tetragonal HfPtS₄ (No. 109); PET-MAD-S 1.6 (machine-learned potential) (remark: without LO-TO splitting); highest Γ-point phonon frequency: 429 1/cm
trigonal CuLi₂IrH₆ (No. 164); LDA (remark: without LO-TO splitting); highest Γ-point phonon frequency: 2035 1/cm
PtO2F (C2221); HSE06 (remark: doubtful: it relaxed to a cell whose proportions differ from the given one's by over 8%; without LO-TO splitting); highest Γ-point phonon frequency: 1130 1/cm
tetragonal Sr₃HfZrO₇ (No. 107); MACE-MPA-0+D3(BJ) (machine-learned potential) (remark: without LO-TO splitting); highest Γ-point phonon frequency: 743 1/cm
tetragonal RuNi₃Al₄ (No. 123); r²SCAN (remark: without LO-TO splitting); highest Γ-point phonon frequency: 429 1/cm
rhombohedral Pb₃CdS₂Se₂ (No. 160); PET-OMAD-S (machine-learned potential) (remark: without LO-TO splitting); highest Γ-point phonon frequency: 219 1/cm
tetragonal Co₄IrNiAl₆ (No. 99); SevenNet-l3i5 (machine-learned potential) (remark: without LO-TO splitting); highest Γ-point phonon frequency: 383 1/cm
TiNi6Sb (P4/mmm); PBEsol (remark: without LO-TO splitting); highest Γ-point phonon frequency: 289 1/cm
tetragonal CrRh₆Ru (No. 123); PBEsol (remark: without LO-TO splitting); highest Γ-point phonon frequency: 247 1/cm
monoclinic C₇H₄NiO₂S₇ (No. 15), external pressure of 1 GPa; MACE-MPA-0+D3(BJ) (machine-learned potential) (remark: without LO-TO splitting); highest Γ-point phonon frequency: 3128 1/cm
Cd9Li (Pmmm); PET-MAD-S 1.6 (machine-learned potential) (remark: without LO-TO splitting); highest Γ-point phonon frequency: 287 1/cm
cubic TiTaMoCo (No. 216); MACE-MPA-0 (machine-learned potential) (remark: without LO-TO splitting); highest Γ-point phonon frequency: 232 1/cm
rhombohedral MgAl₂GeO₆ (No. 148); MACE-MPA-0 (machine-learned potential) (remark: without LO-TO splitting); highest Γ-point phonon frequency: 662 1/cm
tetragonal MnCo₃ (No. 123); MACE-MPA-0 (machine-learned potential) (remark: without LO-TO splitting); highest Γ-point phonon frequency: 226 1/cm
monoclinic La₆Bi₃PSe₂ (No. 12); MACE-MPA-0 (machine-learned potential) (remark: without LO-TO splitting); highest Γ-point phonon frequency: 208 1/cm
orthorhombic TaWRuNi₅ (No. 38); PBEsol (remark: without LO-TO splitting); highest Γ-point phonon frequency: 292 1/cm
rhombohedral TiSeHBr (No. 160); rev-vdW-DF2 (remark: without LO-TO splitting); highest Γ-point phonon frequency: 1099 1/cm
monoclinic K₂Li₂MoO₄ (No. 12); PBEsol (remark: without LO-TO splitting); highest Γ-point phonon frequency: 602 1/cm
Mg5CuNi2O8 (P4/mmm); PBEsol (remark: doubtful; without LO-TO splitting); highest Γ-point phonon frequency: 525 1/cm
tetragonal SnHg₂ZnTe₄ (No. 115); PET-MAD-S 1.6+D3(BJ) (machine-learned potential) (remark: without LO-TO splitting); highest Γ-point phonon frequency: 174 1/cm
tetragonal TiIrRhIn (No. 119); PBEsol (remark: without LO-TO splitting); highest Γ-point phonon frequency: 242 1/cm
trigonal SrSn₂Te₃ (No. 164); LDA (remark: without LO-TO splitting); highest Γ-point phonon frequency: 148 1/cm
orthorhombic InGaS₂Se (No. 36); MACE-MPA-0+D3(BJ) (machine-learned potential) (remark: without LO-TO splitting); highest Γ-point phonon frequency: 360 1/cm
tetragonal WCoNi₂ (No. 139); PET-OMat-S (machine-learned potential) (remark: without LO-TO splitting); highest Γ-point phonon frequency: 265 1/cm